Calculated properties

crystal; space group; system; theory; remark; result
baddeleyite (zirconium dioxide); -; F-Y pair (F_O–Y_Zr), charge -1, spin 1/2, on the O site with 3 Zr at a mean 2.09 Å, about C1 symmetry, nucleus: O with 4 Zr at 2.14 to 2.30 Å, 2.14 Å from the atom with the most spin; r2SCAN on HSE06 geometries; in a test radical the isotropic part was over 25% off the all-electron value; "isotropic ¹⁷O HFCC -4.22 MHz; uniaxial hyperfine constant b of the oxygen-17 nucleus (A∥ = a + 2b) -6.17 MHz"
(0001)-oriented β-Si3N4 covered by NH2 and NH species at respective areal densities of 6.0 and 6.0 per nm²; -; "etch step (*N)Si(OH)3 + H2O(g) → *NH + Si(OH)4(g) (H2O breaking the last Si-N back bond, with a neighbouring group of the surface as the proton's relay; once the site has reacted with 2 H2O), 1.50 nm² supercell"; transition-state theory on rev-vdW-DF2//r2SCAN+rVV10; "r2SCAN+rVV10 missed its lab check on barriers; a lower path may exist"; "decadic logarithm of the barrier-crossing frequency per vacant site in s⁻¹ from the gas at 1 Torr and 25 °C -14.3; decadic logarithm of the barrier-crossing frequency per vacant site in s⁻¹ from the gas at 1 Torr and 250 °C -6.1; decadic logarithm of the barrier-crossing frequency per vacant site in s⁻¹ from the gas at 1 Torr and 600 °C -1.5; log10 k (k in s⁻¹, reaction from the adsorbed state, 25 °C) -12.8; log10 k (k in s⁻¹, reaction from the adsorbed state, 250 °C) -0.6; log10 k (k in s⁻¹, reaction from the adsorbed state, 600 °C) 6.0"
amorphous In-Ga oxide (In:Ga = 1:5); -; O atom (bonded to 3 Ga at 1.83 to 2.30 Å), defect-free, quenched sample 6; LAK on r2SCAN geometries; "such values missed their lab check; a learned potential made the glass"; ¹⁷O quadrupole coupling constant (C_Q) 5.24 MHz
α-cristobalite SiO2(101) with 4.9 single silanols per nm²; -; "C atom (in C6H15O6Si; bonded to 2 H, O and C; one of 2 alike) of the adsorbed product of the step O-Si(OEt)3* + O3 → O-Si(OEt)2(OCHMe-OOOH)* (earlier: Si(OEt)4 binds at O-H and loses OEt as EtOH), coverage 0.61 per nm²"; PBEsol ΔSCF on r2SCAN+rVV10 geometries; "its lab check passed, but had no case like this; the product may have lower forms"; C 1s core-level binding energy (CLBE, from the surface's pre-adsorption vacuum level, aligned to one measured peak) 292.32 eV
a shorted capacitor of tetragonal (P4mm) KNbO3 (001) between SrO-ended SrMoO3(001) electrodes; -; 17 cation planes thick, ending in NbO2, cubic perovskite SrMoO3 strained to fit the film, started as one domain, polarity named as it started; PBEsol on r2SCAN+rVV10 geometries; "not checked against measurements; the film split into two opposed domains, so its polarization and field are only means; sensitive to the k-mesh; carriers spilled into the film in r2SCAN+rVV10, so barriers and fields reflect a pinned band edge, not the interface; rough, as the potential in the film isn't linear"; electric field in the film perpendicular to the interfaces (positive in the polarisation direction) 0.0 MV/cm
zinc-blende GaSb; F-43m; interstitial Au, with the pure elements as reservoirs; HSE06; "an unsure finite-size correction; a lower state may be missing; not checked against measurements"; "defect formation enthalpy with the Fermi energy at midgap 1.79 eV; equilibrium charge state for a mid-gap Fermi level 1 e; charge-state +1 formation energy (EF at the VB maximum) 1.35 eV; charge-state 0 formation energy (EF at the VB maximum) 2.19 eV"
decomposition of CH3OH* to CH3O* + H* over Mo(321) in the presence of coadsorbed cyclopentadienyl (Cp) at 2.4 nm⁻²; -; 1.67 nm² surface supercell; harmonic transition-state theory on optB88-vdW//rev-vdW-DF2; "the same calculation in rev-vdW-DF2 missed its lab check on clean surfaces' barriers; the layer has a lower arrangement that the search missed; any barrier to entering the layer is left out"; decadic logarithm of the reactive sticking coefficient at 300 °C in the absence of blocking by the layer 0.0
Pca2_1 ZrO2:Sr with 3.12% Sr on the cation sublattice and 1.56% compensating plus 3.12% uncompensated V_O on the O sublattice; -; zero external stress, random alloy modelled by one Zr31SrO61 SQS; HSE06; not checked against measurements; "lattice parameter a 5.275 Å; unit-cell dimension along the b axis 5.061 Å; c 5.094 Å"
baddeleyite-type hafnia; -; Ca-Ta pair (Ca_Hf–Ta_Hf), charge 0, spin 1/2, about C1 symmetry, nucleus: Hf with 7 O at 1.97 to 2.38 Å, 2.11 Å from the atom with the most spin; DD-PBE0 on HSE06 geometries; "this charge is never the stable one; the isotropic part lacks core polarization"; "isotropic hyperfine coupling constant of ¹⁷⁷Hf -23.2 MHz; dipolar ¹⁷⁷Hf hyperfine coupling constant T (A∥ = a_iso + 2T) 1.64 MHz"
NiO(iPr-dad) adsorbed on Ni(111); -; iPr-dad: 1,4-diisopropyl-1,4-diazabutadiene; RPBE//rev-vdW-DF2; the same calculation in rev-vdW-DF2 missed its lab check; formation energy (reference states: Ni(s), CH4(g), NH3(g), H2O(g), H2(g)) 10.27 eV
tellurantimony (antimony(III) telluride); -; interstitial As, μi = μi(pure element) for every species; HSE06; "an unsure finite-size correction; a lower state may be missing; not checked against measurements"; charge-state +3 formation energy (EF at the VB maximum) 1.41 eV
the gas-phase ligand exchange MoO2Br2 + GeH4 → MoH(O)2Br + GeH3Br; -; -; ωB97M-V//ωB97X-D3(BJ); not checked against measurements; "ΔH_rxn at 298 K 52.3 kJ/mol; Gibbs free energy of the products relative to the reactants at 100 °C and 1 bar 42.7 kJ/mol; Gibbs free energy of the products relative to the reactants at 200 °C and 1 bar 39.8 kJ/mol; Gibbs free energy of the products relative to the reactants at 300 °C and 1 bar 36.9 kJ/mol; Gibbs free energy of the products relative to the reactants at 400 °C and 1 bar 34.0 kJ/mol"
monoclinic gallium(III) oxide; -; Zr-O pair (Zr_Ga–O_i), lowest-energy structure taken separately for each charge; r2SCAN; not checked against measurements; "relaxation volume (charge state +1, electron reservoir at the VBM) 15.1 Å3; defect relaxation volume in charge state +1 at EF = E_CBM 22.3 Å3; slope of defect formation energy vs. (001) biaxial tensile strain, charge state +1, Fermi level at VBM -217 meV/%; strain sensitivity of the charged-state formation energy at the VBM, q = +1, uniaxial tensile stress along [100], signed per unit tensile strain -24 meV/%"
zinc-blende GaAs; F-43m; O on As's site next to Se on As's site, charge +1, spin 1/2, about Cs symmetry, nucleus: Ga with 4 As at 2.44 to 2.46 Å, 4.09 Å from the atom with the most spin, mean of 2 alike; DD-PBE0 on HSE06 geometries; "this charge is never the stable one; the isotropic part lacks core polarization"; "A_iso(⁶⁹Ga) 89.3 MHz; axial hyperfine coupling constant b of ⁶⁹Ga (with A∥ = a + 2b) 6.19 MHz"
corundum (aluminum oxide); -; Ag at the Al position, spin-polarized, total moment 0 μB at charge state +2 and 1 μB at charge state +1; r2SCAN; such energies were too low in their lab check; "vertical emission energy for radiative electron capture at charge state +2 5.95 eV; vertical optical transition energy for hole ionization at q = +2 1.20 eV"
amorphous Ga-Zn-O with Ga:Zn = 5:1; -; "Ga atom (bonded to 4 O; to 5 O without the defect; 2.47 Å from the defect) at interstitial H (charge +1; as a hydroxyl; nearest metals Ga at 2.3 Å, Ga at 2.4 Å, Ga at 2.5 Å, Ga at 2.6 Å and Ga at 3.4 Å)"; r2SCAN; "not checked against measurements; a learned potential made the glass; includes a lasting rearrangement of the glass; without the cell's charged background, about 0.2 eV higher per unit of positive charge; with the core hole its sign may differ"; "initial-state Ga 1s core-level shift (CLS) from the mean Ga binding energy in the defect-free film 0.00 eV; initial-state Ga 1s core-level binding energy shift relative to the same atom in the defect-free structure 0.15 eV"
cobalt (Co); Fm-3m, No. 225; B step edge (close-packed, triangular microfacet) on the (111) face, 7-fold coordinated Co atom (neighbors within 2.94 Å) on the stepped (775) surface with 13.4 Å wide terraces and unreconstructed single-layer steps; PBEsol; -; "outward displacement from the bulk position normal to the vicinal surface -0.11 Å; average change from bulk in the lengths of bonds to neighboring atoms -2.1 %; εd − EF (occupied states only) -2.00 eV; local magnetic moment 1.80 μB"
aqueous [Cd(C2H4NO2)2(H2O)2]; -; "distorted octahedral, singlet, ligand bound by 2 amine N and 2 carboxyl O; ligand, in any protonation state: glycinate"; ωB97M-V/SMD//B3LYP-D4 with no outer waters; -; "minimum WBI(Cd–N_amine) 0.16; largest Cd–N(amine) Wiberg bond index of the ligand 0.17; lowest Cd–O(carboxyl) Wiberg bond index 0.10; Cd–O(ligand carboxyl) Wiberg bond order (max.) 0.12; Wiberg index of the cadmium–water bond 0.07"
wurtzite ZnO; P63mc; Te on O's site, net spin 1 μB at charge +1 and 0 μB at charge 0; DD-r2SCAN; such values missed their lab check; "vertical emission energy for radiative electron capture at charge state +1 1.39 eV; vertical photoionization energy for electron emission from charge state 0 2.69 eV; vertical photoluminescence energy for hole capture at charge 0 0.66 eV; vertical optical transition energy for hole ionization at q = +1 1.96 eV"
amorphous indium gallium zinc oxide with an atomic ratio of In:Ga:Zn = 1:3:6; -; "O atom (bonded to 2 Ga and 1 Zn; 1.89 Å from the defect) at interstitial H (charge -1; as a hydroxyl; nearest metals Zn at 2.4 Å, Ga at 2.4 Å, Ga at 2.6 Å, Ga at 2.8 Å and Zn at 3.1 Å)"; r2SCAN; "not checked against measurements; a learned potential made the glass; metals trap two of the electrons, and in HSE06 such forms are almost never as stable as charge +1; without the cell's charged background, about 0.2 eV higher per unit of positive charge; with the core hole its sign may differ"; "initial-state O 1s core-level shift (CLS) from the mean O binding energy in the defect-free film 0.28 eV; initial-state O 1s core-level binding energy shift relative to the same atom in the defect-free structure -0.23 eV"
(2×1)-reconstructed Si0.5Ge0.5(100) surface with each dimer atom terminated by one chlorine atom; -; etch step H(g) → H (on the site's neighbour Si), with the surface's Si-Si parted (the first reaction of H• near the Ge-Si back bond of (*Ge)(*Si)(*SiCl)GeCl), near the site: one Si that starts bonded to Si at 2.35, Si at 2.37, Si at 2.38 and Ge at 2.41 Å, 1.22 nm² cell; r2SCAN+rVV10; "one random arrangement of the alloy; the saddle may be that of another motion; so low a frequency is only rough"; lower limit for the imaginary reaction-coordinate frequency of the activated complex 156 1/cm
wurtzite AlN; P63mc; Pt on Al's site, charge +1, spin 1, about C3v symmetry, nucleus: N with 3 Al at 1.88 to 1.91 Å and 1 Pt at 2.05 Å, 2.05 Å from the atom with the most spin, mean of 3 alike; DD-PBE0 on HSE06 geometries; -; "¹⁴N Fermi contact hyperfine constant 8.19 MHz; ¹⁴N dipolar HFCC A_dip (A∥ = A_iso + 2A_dip) 4.77 MHz; ¹⁴N nuclear quadrupole coupling constant 3.17 MHz; N↑ − N↓ in the atom's Voronoi cell 0.284 electrons"
RhAl/Ga0.67Sc0.33N/RhAl stack in short circuit ((0001)-oriented wurtzite film, Al-terminated (001) electrodes); -; 8 cation planes thick, ordered alloy with zigzag chains of the rarer cation, CsCl-type RhAl strained to fit the film, abrupt single-domain model, at the interface that the polarization points toward; r2SCAN+rVV10; not checked against measurements; "interplanar distance from the film's interfacial cation layer to the nearest electrode plane 2.69 Å; buckling of the first electrode layer 0.22 Å; areal Bader charge density of the nearer half of the electrode 0.80 e/nm²; mean QTAIM charge of the outermost N atoms in the film -1.66 e; max. height of film N above the film's terminating cation layer -0.57 Å"
cubic yttria; -; Hf-O pair (Hf_Y–O_i), charge 0, spin 1/2, on the Y site with 6 O at a mean 2.28 Å, about C1 symmetry, nucleus: Hf with 7 O at 2.11 to 2.23 Å, part of the defect, 2.11 Å from the atom with the most spin; DD-PBE0 on HSE06 geometries; this charge is never the stable one; N↑ − N↓ in the atom's Voronoi cell -0.015 electrons